Calculated properties

Formula  Space group  Theory  Volume [Å³ per atom]
trigonal MgCoIO6  P312  r²SCAN  11
tetragonal Ag2CaO4  I41/a  PBE  13
triclinic CmWO3N  P-1  r2SCAN+rVV10  13
tetragonal Ba2HgCdO4  P4/mmm  r²SCAN  21
tetragonal Cs2MgSnPo4  I-42m  r2SCAN+rVV10  41
monoclinic YMg2Se2I3  C2/m  HSE06+D3  28
orthorhombic Ir2Si  Pnma  r²SCAN  13
trigonal Hf2NS2  P-3m1  r2SCAN+rVV10  17
Y2Pt2In  P4/mbm  r²SCAN  22
monoclinic HoScO2Br2  P2/c  r2SCAN+rVV10  21
rhombohedral MoTeO6  R-3  r²SCAN  12
Rb2Mo2OBr6  I4/mmm  r2SCAN+U+rVV10  31